DFT results

Task: estimate the r²SCAN result for Mg4Zr3 [I4/mmm] (remark: metallic, and in good metals electrons carry most of the heat).
Answer: K/μ 1.79, longitudinal sound velocity 5.18 km s⁻¹, vt 2.93 km s⁻¹, average elastic wave velocity vm 3.26 km s⁻¹, Debye temperature (ΘD) 344 K and amorphous limit of the lattice thermal conductivity 0.77 W/(m K)

Task: estimate the r²SCAN result for Mg4HfPd5 [P4/mmm] (remark: metallic, and in good metals electrons carry most of the heat).
Answer: K/μ 3.39, longitudinal sound velocity 3.87 km s⁻¹, vt 1.78 km s⁻¹, average elastic wave velocity vm 2.01 km s⁻¹, Debye temperature (ΘD) 236 K and amorphous limit of the lattice thermal conductivity 0.64 W/(m K)

Task: estimate the r²SCAN result for Ir2ZrIn [I4/mmm].
Answer: C_abs/V of a small sphere in water (400–700 nm) 11 μm²/μm³ and C_abs/V of a small sphere in water (700–1350 nm) 3.0 μm²/μm³

Task: estimate the r²SCAN result for SrSc2(SeO3)4 [P-1].
Answer: me* (DOS) 5.5 m0, conduction-band effective DOS at room temperature 3.2e+20 cm^-3, splitting between the lowest and second-lowest conduction bands 0.12 eV, hole effective mass mp* 2.6 m0, valence-band density-of-states effective mass 3.0 m0 and VB effective density of states at room temperature 1.3e+20 cm^-3